Relaxed structures from a DFT study of Cu on Zr's site in HfZrO4 (P21)

They can include metastable forms and reference structures, such as a clean host or a free molecule. Learned potentials proposed many of the starting structures, and made any amorphous part.

A periodic cell (CuHf16O64Zr15, charge -3), relaxed in DD-RSH-CAM with forces of up to 0.14 eV/Å left:
96
Lattice="-0.0046 0 10.5321 10.0993 0 5.2652 -0.0023 10.1551 5.266" pbc="T T T"
O 2.176 0.375 1.911
Cu 1.409 2.374 2.457
O 2.943 3.37 3.447
O 5.223 1.283 3.848
O 0.169 6.388 3.799
O 0.124 1.242 3.951
O 0.001 3.935 4.206
O 7.863 0.751 4.524
O 2.872 0.724 4.565
O 2.843 5.84 4.552
Hf 3.855 2.545 5.064
Hf 1.146 0.051 5.413
Hf 1.177 5.056 5.425
O 2.146 8.238 5.912
O 7.21 3.241 5.978
O 2.18 3.271 5.993
O 9.825 1.18 6.426
O 4.882 6.337 6.439
O 4.862 1.26 6.474
O 4.868 3.808 6.691
O 2.167 0.737 7.183
O 7.218 0.723 7.193
O 2.181 5.786 7.193
O 7.247 5.806 7.181
Zr 6.222 2.519 7.731
Zr 1.197 7.62 7.714
Zr 6.249 7.593 7.732
Zr 1.184 2.555 7.764
Zr 8.964 5.021 8.049
Zr 3.846 0.011 8.063
Zr 8.974 0.057 8.058
Zr 3.854 5.074 8.063
Zr 3.853 10.127 8.078
O 2.899 3.259 8.585
O 7.872 3.269 8.612
O 2.897 8.275 8.597
O 7.9 8.374 8.601
O 0.157 1.291 9.127
O 5.2 1.262 9.105
O 5.21 6.343 9.07
O 0.146 6.357 9.07
O 0.229 3.811 9.315
O 0.196 8.88 9.316
O 5.223 3.816 9.354
O 5.218 8.879 9.36
O 2.817 0.778 9.819
O 7.843 0.759 9.801
O 2.839 5.835 9.799
O 7.864 5.877 9.799
Hf 8.919 7.606 10.348
Hf 3.856 2.549 10.384
Hf 8.931 2.525 10.353
Hf 3.85 7.593 10.365
Hf 6.247 5.07 10.698
Hf 6.225 10.153 10.712
Hf 1.184 5.038 10.75
O 2.303 3.416 11.207
O 2.199 8.399 11.228
O 7.247 8.367 11.238
O 7.276 3.308 11.276
O 4.852 1.268 11.739
O 9.922 6.33 11.696
O 4.919 6.359 11.678
O 9.893 1.301 11.787
O 4.933 3.813 11.986
O 9.953 3.813 12.016
O 9.906 8.844 11.958
O 4.88 8.885 11.986
O 7.219 0.736 12.44
O 2.214 5.903 12.435
O 7.26 5.827 12.451
Zr 6.25 2.55 13.032
Zr 6.238 7.615 13
Zr 1.165 7.659 12.974
Zr 8.905 0.036 13.348
Zr 3.809 5.019 13.336
Zr 8.932 5.072 13.321
O 7.94 3.281 13.9
O 2.853 8.385 13.874
O 7.908 8.365 13.876
O 5.197 6.346 14.342
O 5.305 3.807 14.608
O 0.148 8.911 14.587
O 5.213 8.889 14.608
O 7.893 5.834 15.084
Hf 3.858 7.588 15.608
Hf 8.925 7.62 15.604
Hf 8.963 2.555 15.681
Hf 6.244 5.054 15.973
Hf 1.154 10.148 16.003
Hf 6.21 10.147 15.968
O 7.246 8.357 16.502
O 9.957 6.419 16.98
O 9.772 3.91 17.08
O 4.879 8.864 17.23
O 9.911 8.935 17.202

A periodic cell (CuHf16O64Zr15, charge +3), relaxed in HSE06:
96
Lattice="-0.0046 0 10.5321 10.0993 0 5.2652 -0.0023 10.1551 5.266" pbc="T T T"
O 1.87 0.518 1.926
O 0.705 1.185 2.348
Cu 1.304 3.368 2.468
O 2.868 3.314 3.352
O 5.225 1.262 3.889
O 0.142 6.246 3.865
O 0.26 3.646 4.04
O 2.768 0.781 4.5
O 2.818 5.875 4.538
O 7.925 0.772 4.595
Hf 3.835 2.539 5.119
Hf 6.212 0.035 5.46
Hf 1.18 5.053 5.452
O 2.23 3.325 6.045
O 7.283 3.313 6.023
O 2.251 8.347 6.007
O 9.953 1.105 6.465
O 4.835 1.286 6.495
O 4.871 6.352 6.478
O 4.879 3.815 6.702
O 2.219 0.72 7.23
O 7.179 0.784 7.195
O 2.173 5.82 7.188
O 7.231 5.843 7.186
Zr 1.172 2.526 7.708
Zr 1.208 7.617 7.737
Zr 6.21 7.615 7.736
Zr 6.214 2.574 7.759
Zr 3.912 0.021 8.108
Zr 8.865 5.05 8.056
Zr 3.845 5.061 8.07
Zr 3.894 10.143 8.14
O 2.818 3.269 8.696
O 7.892 3.303 8.667
O 2.848 8.386 8.671
O 7.843 8.385 8.695
O 0.146 1.218 9.056
O 0.178 6.418 9.135
O 5.209 6.359 9.123
O 5.255 1.295 9.188
O 0.172 3.827 9.315
O 5.199 3.818 9.346
O 5.204 8.917 9.335
O 0.118 9.06 9.336
O 8.028 0.739 9.731
O 2.845 5.832 9.819
O 7.864 5.818 9.822
O 2.88 0.759 9.89
Hf 3.853 2.561 10.415
Hf 8.826 2.553 10.407
Hf 8.884 7.548 10.397
Hf 3.879 7.59 10.363
Hf 6.246 0.027 10.721
Hf 1.162 5.11 10.668
Hf 6.196 5.069 10.702
Hf 1.286 10.015 10.812
O 7.209 3.285 11.275
O 2.207 8.273 11.313
O 2.174 3.341 11.368
O 7.348 8.505 11.399
O 10.037 1.268 11.524
O 4.807 1.265 11.815
O 9.913 6.309 11.754
O 4.857 6.351 11.75
O 9.881 3.788 11.942
O 9.953 8.795 11.916
O 4.869 3.817 11.967
O 4.862 8.888 11.95
O 7.273 0.811 12.411
O 7.22 5.829 12.435
O 2.171 5.792 12.459
Zr 6.191 2.565 13.035
Zr 6.158 7.579 12.999
Zr 1.187 7.533 13.063
Zr 8.687 9.85 13.195
Zr 3.862 5.087 13.349
Zr 8.906 5.12 13.338
O 7.887 3.304 13.916
O 7.875 8.214 13.941
O 2.801 8.447 13.962
O 5.22 6.34 14.398
O 5.19 3.803 14.615
O 0.119 8.772 14.581
O 5.257 8.892 14.599
O 7.923 5.81 15.118
Hf 8.894 2.581 15.578
Hf 3.904 7.606 15.642
Hf 8.94 7.626 15.692
Hf 1.236 9.966 15.765
Hf 6.235 5.072 15.978
O 7.286 8.433 16.561
O 9.91 6.328 17.013
O 9.926 3.774 17.227
O 4.888 8.911 17.226
O 9.948 8.852 17.281
Zr 8.855 10.097 18.595

A periodic cell (CuHf16O64Zr15, charge -3), relaxed in HSE06:
96
Lattice="-0.0046 0 10.5321 10.0993 0 5.2652 -0.0023 10.1551 5.266" pbc="T T T"
O 2.153 0.36 1.936
Cu 1.438 2.377 2.455
O 2.965 3.32 3.399
O 0.192 6.397 3.83
O 0.155 1.268 3.946
O 5.241 1.286 3.867
O 0.03 3.933 4.182
O 7.882 0.727 4.539
O 2.892 0.703 4.582
O 2.864 5.812 4.568
Hf 3.86 2.555 5.058
Hf 6.22 0.011 5.449
Hf 1.145 0.062 5.41
Hf 1.165 5.075 5.423
O 2.133 8.228 5.9
O 7.192 3.227 5.959
O 2.165 3.256 5.968
O 9.824 1.205 6.441
O 4.845 1.269 6.493
O 4.864 6.347 6.463
O 4.852 3.819 6.672
O 2.149 0.715 7.198
O 7.205 0.707 7.201
O 2.157 5.769 7.209
O 7.228 5.785 7.195
Zr 6.217 2.537 7.727
Zr 1.192 7.636 7.711
Zr 6.242 7.605 7.729
Zr 1.18 2.566 7.752
Zr 3.852 0.022 8.071
Zr 8.978 0.074 8.064
Zr 8.974 5.034 8.051
Zr 3.855 5.087 8.071
Zr 3.855 10.137 8.08
O 2.913 3.238 8.572
O 7.891 3.248 8.6
O 2.917 8.253 8.588
O 7.922 8.352 8.588
O 0.174 1.302 9.14
O 5.22 1.27 9.125
O 5.227 6.348 9.097
O 0.165 6.37 9.101
O 0.233 3.826 9.297
O 5.233 3.821 9.335
O 0.204 8.895 9.301
O 5.237 8.883 9.337
O 7.87 0.735 9.817
O 2.836 0.756 9.838
O 2.855 5.818 9.819
O 7.884 5.86 9.811
Hf 8.945 2.542 10.345
Hf 8.92 7.621 10.345
Hf 3.854 2.561 10.388
Hf 3.859 7.602 10.369
Hf 1.146 0.011 10.741
Hf 6.208 0.005 10.701
Hf 6.241 5.08 10.698
Hf 1.174 5.048 10.759
O 2.268 3.394 11.192
O 7.227 8.349 11.227
O 2.18 8.378 11.215
O 7.258 3.286 11.254
O 9.903 6.343 11.72
O 4.897 6.357 11.704
O 4.836 1.274 11.756
O 9.883 1.308 11.795
O 9.889 8.858 11.938
O 4.914 3.816 11.959
O 9.932 3.82 11.991
O 4.861 8.891 11.962
O 7.203 0.716 12.45
O 7.239 5.805 12.462
O 2.194 5.885 12.451
Zr 6.243 2.556 13.019
Zr 6.234 7.622 12.999
Zr 1.162 7.672 12.973
Zr 8.909 0.046 13.349
Zr 3.814 5.022 13.339
Zr 8.937 5.086 13.332
O 7.951 3.259 13.884
O 7.924 8.345 13.865
O 2.871 8.361 13.864
O 5.215 6.349 14.368
O 5.309 3.818 14.59
O 0.165 8.924 14.572
O 5.228 8.894 14.589
O 7.907 5.821 15.096
Hf 3.863 7.6 15.608
Hf 8.929 7.632 15.606
Hf 8.964 2.567 15.676
Hf 6.234 5.07 15.976
O 7.227 8.341 16.491
O 9.93 6.42 17.011
O 9.761 3.914 17.07
O 4.859 8.873 17.208
O 9.896 8.941 17.181
